Cu$_5$Ge (#12), (100) slab, film thickness 3.8 Å
functional: HSE12s
remark: doubtful: it includes the strain energy of another functional's geometry
E$_{surf}$: 1.30 J/m2

Ir$_4$Cu$_3$O$_{12}$ (#204), neutral native Ir interstitial (Ir$_\text{i}$), 38 atoms per supercell
functional: PBEsol
density of states within about 0.4 eV of the Fermi energy: 0.652 states/eV per atom

Sc$_2$AgZn (#51)
functional: HSE06
calculated energy band gap: 0.00 eV

ScPd$_2$AgGa$_2$ (#164)
functional: PBEsol
density of states within about 0.4 eV of the Fermi energy: 0.452 states/eV per atom

Hf$_2$AlSi$_2$ (#71), (100) slab, film thickness 5.7 Å
functional: HSE06
remark: doubtful: it includes the strain energy of another functional's geometry
E$_{surf}$: 1.96 J/m2

TiMo3 (P21/m)
functional: vdW-DF2
remark: doubtful: it includes the strain energy of another functional's geometry
formation energy per atom: -0.09 eV/atom

Sc$_3$Au$_3$Zn$_2$Sn (#38)
functional: HSE06
remark: doubtful: the cell and its end members may not have kept one structure
mixing enthalpy with respect to P$\bar{6}$2m ScAuSn and P$\bar{6}$2m ScAuZn: -43.78 meV per atom

Ti$_5$Mo$_3$N$_4$ (#25), Mo-site Bi (Bi$_\text{Mo}$) (site 1 of 3), sublattice concentration 1/6
functional: PBEsol
substitution energy: 3.64 eV